MnNiAg6 (space group #139), at 12 GPa; PBEsol+DMFT; max. long-lived d moment (PM state) 3.756 μB; maximum short-time (τ = 0) d-shell moment 3.829 μB
WC-type molybdenum phosphide, +3.6% shear strain between [11-20] and [0001]; PBEsol+DMFT; max. long-lived d moment (PM state) 0.099 μB; maximum short-time (τ = 0) d-shell moment 1.715 μB; mass enhancement factor 1.085
FeCoIn (space group P3m1); PBEsol+DMFT; max. long-lived d moment (PM state) 2.524 μB; maximum short-time (τ = 0) d-shell moment 2.736 μB
BaIrRhO6 (space group #149); PBEsol+DMFT; max. long-lived d moment (PM state) 0.043 μB; maximum short-time (τ = 0) d-shell moment 1.282 μB; mass enhancement factor 1.011
VMo2PtTe8 (space group #10); PBEsol+DMFT; max. long-lived d moment (PM state) 1.965 μB; maximum short-time (τ = 0) d-shell moment 2.515 μB; mass enhancement factor 2.901
LaMnSbO6 (space group P312); PBEsol+DMFT; max. long-lived d moment (PM state) 2.973 μB; maximum short-time (τ = 0) d-shell moment 3.172 μB
Mn6S4SeTe (space group #8); PBEsol+DMFT (remark: not the ground state); max. long-lived d moment (PM state) 4.827 μB; maximum short-time (τ = 0) d-shell moment 4.845 μB
Ni12AlP3 (space group #123); PBEsol+DMFT; max. long-lived d moment (PM state) 0.084 μB; maximum short-time (τ = 0) d-shell moment 1.015 μB; mass enhancement factor 1.434